Computed values

VMoO5 (Cm, #8); r2SCAN+U; elastic stiffness constant C44: 47.9 GPa; elastic stiffness constant C55: 51.1 GPa; elastic stiffness constant C66: 55.7 GPa; elastic stiffness constant C15: -33.2 GPa; elastic stiffness constant C25: 11.6 GPa; elastic stiffness constant C35: -33.5 GPa
Y2CuSi (P2_1/m, #11); r²SCAN; elastic stiffness constant C11: 139 GPa; elastic stiffness constant C12: 48.2 GPa; elastic stiffness constant C13: 49.3 GPa; elastic stiffness constant C22: 151 GPa; elastic stiffness constant C23: 58.2 GPa; elastic stiffness constant C33: 117 GPa
Rb2NbSCl5 (I4mm); r2SCAN+rVV10; elastic stiffness constant C11: 36.7 GPa; elastic stiffness constant C12: 7.4 GPa; elastic stiffness constant C13: 13.7 GPa; elastic stiffness constant C33: 26.2 GPa; elastic stiffness constant C44: 11.8 GPa; elastic stiffness constant C66: 5.9 GPa
Y4Pd2InGe4 (C2/m, #12); r²SCAN; elastic stiffness constant C44: 71.0 GPa; elastic stiffness constant C55: 43.1 GPa; elastic stiffness constant C66: 63.0 GPa; elastic stiffness constant C15: -10.4 GPa; elastic stiffness constant C25: 10.2 GPa; elastic stiffness constant C35: 6.9 GPa
Y8Pd2Au (C2/m, #12); r²SCAN; elastic stiffness constant C46: 1.1 GPa
Ca2RhCuGa (Imm2, #44); r²SCAN; elastic stiffness constant C44: 23.7 GPa; elastic stiffness constant C55: 43.4 GPa; elastic stiffness constant C66: 23.4 GPa
AgGaO(SO4) (C2/c, #15); r²SCAN; elastic stiffness constant C44: 10.6 GPa; elastic stiffness constant C55: 50.6 GPa; elastic stiffness constant C66: 12.2 GPa; elastic stiffness constant C15: -0.6 GPa; elastic stiffness constant C25: -11.1 GPa; elastic stiffness constant C35: -39.7 GPa
Ni4Sb3Te5 (R3, #146); r²SCAN; elastic stiffness constant C11: 143 GPa; elastic stiffness constant C12: 48.8 GPa; elastic stiffness constant C13: 58.8 GPa; elastic stiffness constant C33: 136 GPa; elastic stiffness constant C44: 53.5 GPa; elastic stiffness constant C14: 5.4 GPa